Computed values

crystal & system & theory & remark & result \\
\hline
an antiparallel bilayer of HfSe2 in AbC CbA stacking & at +4% biaxial strain, sites lettered from the bottom, anions in capitals & r2SCAN+rVV10 & not checked against measurements & stacking energy with respect to AbC AcB 70.47 meV per unit cell; interlayer spacing d (between the facing atomic planes) 3.769 Å \\
antiparallel-stacked bilayer PtSe₂ (AbC CbA) & at +4% biaxial strain, sites lettered from the bottom, anions in capitals & optB86b-vdW & not checked against measurements; sensitive to the choice of valence shells & stacking energy with respect to AbC AcB 167.15 meV per unit cell; interlayer spacing d (between the facing atomic planes) 3.693 Å \\
antiparallel-stacked bilayer HfS₂ (AbC CbA) & at +2% biaxial strain, sites lettered from the bottom, anions in capitals & rev-vdW-DF2 & not checked against measurements; sensitive to the choice of valence shells & stacking energy with respect to AbC AcB 60.47 meV per unit cell; interlayer spacing d (between the facing atomic planes) 3.515 Å \\
antiparallel (AP) bilayer SnS₂ at 50% of the sliding displacement from AbC/AcB to AbC/BaC & at -2% biaxial strain, sites lettered from the bottom, anions in capitals & optB86b-vdW & not checked against measurements; sensitive to the choice of valence shells & stacking energy with respect to AbC AcB 16.32 meV per unit cell; interlayer spacing d (between the facing atomic planes) 3.120 Å \\
antiparallel (AP) bilayer ZrSe₂ at 50% of the sliding displacement from AbC/AcB to AbC/BaC & sites lettered from the bottom, anions in capitals & rev-vdW-DF2 & not checked against measurements; sensitive to the choice of valence shells & stacking energy with respect to AbC AcB 13.12 meV per unit cell; interlayer spacing d (between the facing atomic planes) 3.150 Å \\
antiparallel bilayer of PtS2 on HfS2 midway between AbC AcB and AbC BaC stacking & sites lettered from the bottom, anions in capitals, strained to a common lattice & r2SCAN+rVV10 & not checked against measurements & stacking energy with respect to AbC AcB 20.00 meV per unit cell; interlayer spacing d (between the facing atomic planes) 3.138 Å; potential step ΔV (upper minus lower vacuum) -57.6 mV \\
antiparallel (AP) bilayer SnSe₂ at 50% of the sliding displacement from AbC/AcB to AbC/BaC & at +2% biaxial strain, sites lettered from the bottom, anions in capitals & optB86b-vdW & not checked against measurements; sensitive to the choice of valence shells & stacking energy with respect to AbC AcB 30.75 meV per unit cell; interlayer spacing d (between the facing atomic planes) 2.990 Å \\
an antiparallel bilayer of SnSe2 on HfSe2 midway between AbC AcB and AbC BaC stacking & sites lettered from the bottom, anions in capitals, strained to a common lattice & optB86b-vdW & not checked against measurements; sensitive to the choice of valence shells & stacking energy with respect to AbC AcB 19.52 meV per unit cell; interlayer spacing d (between the facing atomic planes) 3.176 Å \\
antiparallel (AP) bilayer PtS₂ at 50% of the sliding displacement from AbC/AcB to AbC/BaC & at -4% biaxial strain, sites lettered from the bottom, anions in capitals & r2SCAN+rVV10 & not checked against measurements & stacking energy with respect to AbC AcB 16.27 meV per unit cell; interlayer spacing d (between the facing atomic planes) 3.180 Å \\
an antiparallel bilayer of PtSe2 on SnS2 in AbC CbA stacking & sites lettered from the bottom, anions in capitals, strained to a common lattice & rev-vdW-DF2 & not checked against measurements; sensitive to the choice of valence shells & stacking energy with respect to AbC AcB 88.35 meV per unit cell; interlayer spacing d (between the facing atomic planes) 3.657 Å \\